First-principles data

Task: estimate the r²SCAN+rVV10 result for Sn₂MoO₄ (P4₂/m).
Answer: volume 15.2 Å³/atom

Task: estimate the PBEsol+DMFT at 600 K with U = 6.5 eV result for MnTi2O4 (P41) (u: 6.5, double counting: following, bands: pbesol, kelvin: 600).
Answer: magnetic ions' share of the states at the poorer edge of the gap by DMFT, taken as 0 if there is no gap or a wide band sets it 88 %